First-principles data

With PBEsol, we obtain for cubic LaCaAlTiO6 (F-43m) a mass density of 5.291 g cm⁻³, a ⟨dNN⟩ of 2.042 Å, an a of 7.601 Å and a mean bond length between the Ca site and its 12 nearest neighbours of 2.688 Å.

Calculations on LaYV2O6 (P-3m1) (no spin) with PBE yield a calculated band-gap energy of 0.00 eV.

With SevenNet-l3i5 (machine-learned potential), we obtain for trigonal HfZrTiN3 (P3m1) a Hill shear modulus of 123.8 GPa, an E_VRH of 319.7 GPa, a stiffness matrix element C11 of 399.3 GPa, a stiffness matrix element C12 of 167.4 GPa, a stiffness matrix element C13 of 189.8 GPa and a stiffness matrix element C33 of 407.1 GPa.

Calculations on trigonal Na2PO8Cl (P3) (under uniaxial strain of +1.5% in the [0001] direction) with PBEsol yield a volume of 25.7 Å3/atom.

Calculations on orthorhombic InB7N8 (Cmm2) (P = 4 GPa) with rev-vdW-DF2 yield a maximum distance from In to its first-shell neighbors of 1.887 Å and a relative volume change of -7.770 %.

Calculations on hexagonal Ag2CuPb (P-6m2) (P = 4 GPa) with LDA yield a near-Fermi-level density of states (DOS, window half-width ≈ 0.2 eV) of 0.339 states/eV per atom.

With LDA, we obtain for hexagonal TiPBr (P-6m2) a calculated band-gap energy of 0.00 eV.

Calculations on FePtNi2 (P4mm) with EAM (force field) yield a Hill shear modulus of 50.36 GPa, an E_VRH of 137.8 GPa, a stiffness matrix element C11 of 262.1 GPa, a stiffness matrix element C12 of 119.6 GPa, a stiffness matrix element C13 of 164.5 GPa and a stiffness matrix element C33 of 172.1 GPa.

Calculations on orthorhombic MgSnN2 (magnesium tin nitride) (Ima2) with optB88-vdW (remark: doubtful: it includes the strain energy of another functional's geometry) yield a ΔHf of -0.03 eV/atom.

With PBEsol, we obtain for ScInGaN3 (P3m1) (-2.4% biaxial strain in the (10-10) plane) an energy difference ΔE with respect to the unstrained lattice of 17.37 meV per atom and a mean in-plane normal stress in the tension-positive convention of -10.61 GPa.

With PBEsol, we obtain for a freestanding sheet of W3S5Te (remark: doubtful) an E_vac − E_CBM of 3.44 eV.

With r2SCAN, we obtain for AgInAsCl (P3m1) (+2% biaxial strain in the (0001) plane) an a of 4.372 Å, a cell length c of 6.942 Å, a mass density of 4.813 g cm⁻³, a ⟨dNN⟩ of 2.567 Å, a minimum first-shell distance around Ag of 2.518 Å and a maximum distance from Ag to its first-shell neighbors of 2.761 Å.

With LDA, we obtain for trigonal ordered In0.25Ga0.75Te0.25Se0.75 (P3m1) (biaxially strained by -2.4% in the (0001) plane) an average electron effective mass of 0.09 mₑ.

Calculations on triclinic Li2W2O7 (lithium ditungstate) (P-1) with optB88-vdW yield an average electron effective mass of 3.57 mₑ.

With PET-OMAD-S (machine-learned potential), we obtain for hcp elemental cadmium (biaxially strained by -4.5% in the (0001) plane) an energy difference ΔE with respect to the unstrained lattice of 36.44 meV per atom and a mean in-plane normal stress in the tension-positive convention of -7.468 GPa.

With SevenNet-0 (machine-learned potential), we obtain for rhombohedral ordered RuGe0.25Si0.75 (R3) a ΔHf of -0.59 eV/atom.